Calculated properties

In2Te5 (I4/m); DFT-r2SCAN (remark: without LO-TO splitting); top zone-centre optical mode 191 cm⁻¹